DFT results

compound	system	method	adsorption energy of H on an anion [eV]
(2 0 1) zeta-V2O5 surface	on: anion	DFT-r2SCAN	-1.01